DFT results

Germanium replacing copper in wurtzite-stannite copper zinc silicon selenide (1 in 8) was studied in MACE-MPA-0 (machine-learned potential), where its energy of substitution equals 1.5 eV. Strontium replacing tantalum in Heusler TaCo2Al (1 in 8) was studied in PET-OMat-S (machine-learned potential), where its energy of substitution equals 2.8 eV. Within DFT-PBEsol, SrAuGa2Sn [Imm2] is found to have an average volume per atom of 23 Å³/atom. The (100) surface of MgSbSe2Br [C2/m] (13.0 Å film) was studied in TASK, where its electron affinity χ equals 3.9 eV. MnRh5In4 [P4/mmm] was studied in MACE-MPA-0 (machine-learned potential), where its B0 equals 150 GPa. Within DFT (LDA), Mn5Si3-type Zr5Si3 [P6_3/mcm] is found to have a mean density of states in a window of roughly ±0.4 eV centred on EF of 0.535 states/eV per atom. Within WC, Nb3S4 [P63/m] is found to have a mean density of states in a window of roughly ±0.4 eV centred on EF of 0.402 states/eV per atom. Within DFT-r2SCAN, titanium replacing vanadium in tetragonal zircon bismuth vanadate (1 in 6) is found to have an energy of substitution of 0.8 eV. the VZrCN (11-20) surface [R-3m] (6.2 Å film) was studied in DFT-PBEsol, where its WF equals 3.5 eV. Within DFT-HSE06, Y4O [Pm-3m] is found to have a mean density of states in a window of roughly ±0.4 eV centred on EF of 1.047 states/eV per atom. Within rVV10, a sheet of Hf3S5Te [P31m] (1 layer) is found to have a cleavage energy of 0.3 J m⁻². the MgY2Au (110) surface [P4/mmm] (12.9 Å film) was studied in AM05, where its WF equals 2.8 eV. Within DFT-r2SCAN, a neutral titanium-site vacancy in HfTiAsP [P6_3mc] (32-atom cell) is found to have an average outward displacement of the defect's nearest neighbors of -0.035 Å and a maximum displacement of a host atom from its unrelaxed position of 0.068 Å. Within vdW-DF3-opt1, W7Co6 [R-3m] is found to have a mean density of states in a window of roughly ±0.4 eV centred on EF of 0.900 states/eV per atom. The (100) surface of NbSiSb [P4/nmm] (7.3 Å film) was studied in AM05 (remark: doubtful: it includes the strain energy of another functional's geometry), where its surface energy σ equals 1.9 J m⁻². InAl5N5As [Cm] was studied in DFT-r2SCAN, where its mean density of states in a window of roughly ±0.4 eV centred on EF equals 0.034 states/eV per atom. The (100) surface of Pd4Cu3In2 [C2/m] (8.0 Å film) was studied in DFT (LDA), where its WF equals 4.8 eV. Within DFT-HSE06, a sheet of Ge2SnF8 is found to have an ionization energy of 8.0 eV. Within optB88-vdW, aluminum replacing zinc in CdHg2ZnS4 [R3m] (1 in 4) is found to have an energy of substitution of -0.2 eV. Within v2-sregTM, the Mg3Y3Ir2Au (10-10) surface [P-62m] (6.4 Å film) is found to have a mean density of states in a window of roughly ±0.2 eV centred on EF of 0.591 states/eV per atom. Within DFT-HSE06, a (110) film of BaInTaO5 (about 11 Å thick (on the ordered crystal's own axes)) is found to have a computed minimum direct band gap of 4.239 eV. Within DFT-HSE06, CoCu5Al4 [C2/m] is found to have a computed bandgap energy of 0.0 eV. Within SCAN+rVV10, bismuth replacing lead (7-fold site) in Pb3Zr2TiO9 [Cm] (1 in 9) (remark: doubtful: the moment doesn't fit the electron count, so bands are partly filled on this k-mesh) is found to have a total magnetic moment per cell of 0.775 μ_B and a highest spin magnetic moment among all atomic sites of 0.455 μ_B. Within DFT-PBEsol, the SrV3O8 (100) surface [C2/m] (4.3 Å film) is found to have an ionization energy of 5.6 eV.